* C$_{14}$H$_{28}$Li$_4$O$_{20}$ (#2): hybrid DFT (HSE06) calculated band gap 3.7 eV
* skutterudite Co$_2$Ge$_3$Te$_3$: hybrid DFT (HSE06) calculated band gap 1.1 eV [expt.: band gap 0.77 eV (n-type)]
* C$_5$H$_5$BF$_4$KNO (#57): hybrid DFT (HSE06) calculated band gap 5.0 eV
* Ba2 Bi4 Pd1 Pt3 (#115): hybrid DFT (HSE06) calculated band gap 0.0 eV
* monoclinic InSe: GW (G0W0@r2SCAN) calculated band gap 1.7 eV [expt.: InSe (phase not stated): band gap 1.32 eV (0 K)]
* Au1 Cu4 Y5 (#123): DFT (r2SCAN) calculated band gap 0.0 eV
* Br6 Cs2 Li1 Ni1 (#164): hybrid DFT (HSE06) calculated band gap 0.0 eV
* C$_8$H$_5$FeNO$_2$ (#19): hybrid DFT (HSE06) calculated band gap 5.1 eV
* As1 Ge1 Mn1 O1 (#129): hybrid DFT (HSE06) calculated band gap 0.0 eV
* Al1 As3 Rb6 (#11): hybrid DFT (HSE06) calculated band gap 0.9 eV
* Ga1 Lu1 O3 (#185): GW (G0W0@r2SCAN) calculated band gap 5.2 eV
* Ba1 In4 Te7 (#31): r2SCAN+rVV10 calculated band gap 1.2 eV